Calculated properties

When TiGeSiO6 (P2) is calculated with r²SCAN, the cell length a is 5.276 Å, the unit-cell parameter b is 5.931 Å, the lattice parameter c is 5.422 Å, the D_calc is 2.713 g cm⁻³, the average nearest-neighbor distance ⟨dNN⟩ is 1.676 Å and the angle β between the conventional lattice vectors a and c is 118.1 °.

When silica (SiO2) (I4/mmm) (-2% uniaxial deformation along [100]) is calculated with non-SCC DFTB (tight binding), the ΔE vs. the undeformed cell is 0.484 meV per atom and the uniaxial stress (tension positive) is -0.397 GPa.

When HfCo3 (R-3m) is calculated with r²SCAN, the electronic density of states near the Fermi level (within about 0.4 eV) is 0.851 states/eV per atom, the spin polarization near EF is -75.18 % and the largest atomic spin magnetic moment is 1.498 Bohr magnetons.

We ran SevenNet-0 (machine-learned potential) on barium sulfite (BaSO3) (P21/m) and found that its E_form is -2.22 eV atom⁻¹. As measured, BaSO3 (P21/m) has a formation enthalpy of -282.6 kcal/mol (298 K).

When iron palladium (FePd) (Pm-3m) is calculated with GGA-PBEsol (remark: not the ground state), the mean atomic volume is 13.5 Å^3/atom.

We ran PET-OMat-S (machine-learned potential) on MgFeO3 (magnesium iron oxide) (R-3) (+1% uniaxial deformation along [0001]) and found that its mean atomic volume is 10.5 Å^3/atom.

We ran r2SCAN+rVV10 on a 2D form of Sn2Ge2SeTe3 (strained +1.6% along both in-plane axes) (remark: doubtful) and found that its electron affinity χ is 3.74 eV.

When 3R-tantalum disulfide is calculated with r²SCAN (remark: doubtful: it includes the strain energy of another functional's geometry), the ΔE relative to 2H is -2.44 meV per atom.

We ran GGA-PBE on BaSrTi2S6 (P4/mmm) and found that its electronic density of states near the Fermi level (within about 0.2 eV) is 0.251 states/eV per atom.

When In2Ga5P7 (indium gallium phosphide) (R3m) (+4.5% uniaxial deformation along [1-100]) is calculated with PET-OMAD-S+D3(BJ) (machine-learned potential), the ΔE vs. the undeformed cell is 13.85 meV per atom and the uniaxial stress (tension positive) is 4.734 GPa.

When Mn3FeSi4 (manganese iron silicide) (R3) (+2% uniaxial deformation along [0001]) is calculated with GGA-PBEsol, the magnetization M is 0.35 Bohr magnetons per atom.

We ran GFN1-xTB (tight binding) on In4P2AsSb (P-4m2) (under biaxial strain of +1.5% in the (001) plane, other dimensions fixed) (remark: without LO-TO splitting) and found that its highest Γ-point phonon frequency is 317 cm^-1.

We ran MACE-MPA-0 (machine-learned potential) on B20 manganese monogermanide and found that its mean atomic volume is 13.4 Å^3/atom.

When Sc3AlO6 (Cm) (+0.8% uniaxial strain along [010]) is calculated with rigid-ion Morse (force field), the ΔE vs. the undeformed cell is 0.559 meV per atom and the uniaxial stress (tension positive) is 1.949 GPa.

When CdMn2O3 (cadmium manganese oxide) (C2/m) (FM spin arrangement) is calculated with rSCAN, the electronic density of states near the Fermi level (within about 0.4 eV) is 0.065 states/eV per atom, the spin polarization near EF is 80.67 % and the largest atomic spin magnetic moment is 4.544 Bohr magnetons.

When ZrSi5Ge6 (P3m1) is calculated with MS2 (remark: doubtful: it includes the strain energy of another functional's geometry), the E_form is 0.14 eV atom⁻¹.